RuV<sub>6</sub>W (Amm2) by r2SCAN -> V 3d electron count per atom (filled states) 3.9, mean energy of the filled vanadium 3d states measured from the Fermi level -1.56 eV, W 5d electron count per atom (filled states) 5.2, mean energy of the filled tungsten 5d states measured from the Fermi level -2.30 eV, Ru 4d electron count per atom (filled states) 7.3, mean energy of the filled ruthenium 4d states measured from the Fermi level -3.07 eV
MgO<sub>12</sub>Re<sub>2</sub>Sr<sub>4</sub> (R-3m) by r2SCAN shifted to the HSE06 gap -> long-wavelength refractive index 2.24, optical permittivity ε<sub>opt</sub> 5.02, refractive index at 589 nm 2.36, long-wavelength birefringence 0.024, 589 nm birefringence 0.019, Abbe number V<sub>d</sub> 13
tetragonal perovskite barium metaplumbate by r2SCAN -> formation energy -1.91 eV/atom
Ag<sub>3</sub>In<sub>2</sub>Mg<sub>3</sub> (Pmmn) by r2SCAN -> zz component of the In electric-field-gradient tensor in its principal axis system -3.26 ×10²¹ V/m², indium electric field gradient (EFG) asymmetry parameter 0.60, absolute value of eQV_zz/h at the indium nucleus 60.8 MHz, maximum indium nuclear quadrupole resonance (NQR) frequency 9.84 MHz
Li2HfAl9 (P4/mmm) by r2SCAN -> volume per atom 16.2 A^3/atom
Br<sub>6</sub>CoSn (C2/c) by HSE06 -> magnitude of the largest Co magnetic moment within atomic spheres 2.68 μ_B
SrAg2SnSe3S (P1) by r2SCAN+rVV10 shifted to the HSE06 gap -> calculated energy difference ΔE (absorption onset minus band gap) 1.20 eV, direct optical absorption onset E<sub>onset</sub> at 10 μm⁻¹ 2.61 eV, direct-transition absorption coefficient α(589 nm) 1.8 per μm, η<sub>max</sub> of an ideal 0.5 μm thick solar cell (direct transitions only) 8.0 %
Au<sub>3</sub>C<sub>3</sub>Nb<sub>2</sub>Zr<sub>4</sub> (C2/c) by r2SCAN -> Zr 4d electron count per atom (filled states) 2.9, mean energy of the filled zirconium 4d states measured from the Fermi level -2.71 eV, Nb 4d electron count per atom (filled states) 4.1, mean energy of the filled niobium 4d states measured from the Fermi level -2.84 eV, Au 5d electron count per atom (filled states) 9.6, mean energy of the filled gold 5d states measured from the Fermi level -4.77 eV
Co<sub>8</sub>GaZr<sub>3</sub> (P3m1) by r2SCAN -> volume per atom 13.5 A^3/atom
AgBiTi<sub>4</sub> (Cmmm) by r2SCAN -> Fermi-level DOS projected onto Ti 3d orbitals (per eV per Ti atom) 0.70, Fermi-level DOS projected onto Ag 4d orbitals (per eV per Ag atom) 0.036, Fermi-level DOS projected onto Bi 6s orbitals (per eV per Bi atom) 0.006, Fermi-level DOS projected onto Bi 6p orbitals (per eV per Bi atom) 0.070
LaPdZn2In (Imm2) by r2SCAN -> CIE L* 79, redness (a*) -5, color parameter b* 7, chroma (C*<sub>ab</sub>) 8
F<sub>6</sub>Fr<sub>2</sub>PdRb (I4/mmm) by r2SCAN -> max. atomic-sphere spin moment m<sub>s</sub> 0.61 μ_B
Ti<sub>2</sub>W (P-3m1) by r2SCAN -> shortest Ti–W distance 2.72 Å
P<sub>2</sub>PtSc<sub>6</sub>Se<sub>3</sub> (C2/m) by r2SCAN -> dip position in the reflection spectrum 550 nm, reflectivity at the dip wavelength 26 %
CsRbAs (Pmma) by r2SCAN+rVV10 -> DOS at E<sub>F</sub> 0.35 per eV per atom
LaMg6Ga2 (P4/mmm) by r2SCAN -> C<sub>11</sub> 87.3 GPa, C<sub>12</sub> 29.4 GPa, C<sub>13</sub> 33.8 GPa, C<sub>33</sub> 73.2 GPa, C<sub>44</sub> 41.3 GPa, C<sub>66</sub> 46.7 GPa